DFT results

According to PET-OMAD-S (machine-learned potential), SiGe7 (P-43m) (+1.6% biaxial strain in the (111) plane, other dimensions held) has a lowest optical phonon frequency at Γ (imaginary shown as negative) of 75.81 cm⁻¹.

At the DFT-PBEsol level, Ce2Ru3Pt3B4 (P6/mmm) (+0.75% uniaxial deformation along [0001]) shows an a of 5.640 Å, a cell length c of 5.865 Å, a volumetric mass density of 12.46 g cm⁻³, a mean nearest-neighbor separation of 2.267 Å, a distance from cerium to the closest atom in its first coordination shell of 2.711 Å and a longest center-to-vertex distance in the Ce coordination polyhedron of 2.711 Å.

According to DFT-PBE, Sc5CoSb3 (P63/mcm) has a volume of 21.2 A^3/atom.

According to DFT-PBE, WCrO6 (Cmm2) has an a of 10.65 Å, a b-axis length of 10.75 Å, a cell length c of 3.806 Å, a volumetric mass density of 5.055 g cm⁻³, a mean nearest-neighbor separation of 1.718 Å and a distance from tungsten to the closest atom in its first coordination shell of 1.774 Å.

At the DFT-PBE level, InGa4AsSb4 (R3m) (+1% biaxial strain in the (11-20) plane, other dimensions held) shows an electronic density of states near the Fermi level (within about 0.2 eV) of 0.053 states/eV per atom, a strain energy of 1.805 meV/atom and an average of the two in-plane principal stresses (tension taken as positive) of 1.040 GPa.

At the r²SCAN+D4 level, ordered Mg0.5Zn0.5O (P3m1) (-2% biaxial strain parallel to (10-10)) shows a hole effective mass m_h* harmonically averaged over directions of 1.274 m0.

According to DFT-PBEsol, CuZr (Pm-3m) (+1.6% uniaxial strain along [110]) (remark: doubtful) has a uniaxial stress (tension positive) of 1.125 GPa.

According to DFT-PBEsol, a 2D form of MgC12 has a mean nearest-neighbor separation of 1.603 Å, a separation of the outermost nuclei along the surface normal of 7.070 Å, an a of 4.257 Å and an avg. NN distance at the Mg site (30 neighbors) of 4.188 Å.

According to HSE06@PBE, Sn2SiGeO8 (Pmmm) has a calculated energy gap of 2.90 eV.

At the PET-OMat-S (machine-learned potential) level, Lu3Pt2NiBi3 (Imm2) shows a volume of 23.8 A^3/atom.

According to DFT-PBE, Sc2AgCuCl8 (P-4) (+4.5% biaxial strain parallel to (110), zero out-of-plane strain) has a conduction-band effective mass of 1.21 m0.

According to DFT-PBE, Sc2V (P-6m2) has a magnetic moment of 0.25 μB per atom.